First-principles data

| Compound | Space group | System | Functional | Remark | Electron effective mass m* [m_e] |
|---|---|---|---|---|---|
| PbZrO3 (lead zirconate) | Amm2 | -2% [010] uniaxial strain | r²SCAN | - | 0.36 |
| KLi6BiO6 | R-3m | +0.5% uniaxial strain along [1-100] | GGA-PBE | - | 0.50 |
| Al2B2N3P | P-6m2 | - | r²SCAN+D3(BJ) | - | 0.25 |
| CsRbBi2F8 | P2/m | +0.5% (010) biaxial strain | GGA-PBEsol | doubtful | 1.22 |
| Bi3InS3Se3 | R3m | - | revPBE+D3(BJ) | - | 0.19 |
| Be2YN2Cl | P-6m2 | - | GGA-PBE | - | 1.07 |
| PbTi2SnO6 | P4/mmm | under 3 GPa pressure | GGA-PBEsol | doubtful | 0.64 |
| GeSi3O8 | P3 | +1.6% [0001] uniaxial strain | LDA | - | 1.27 |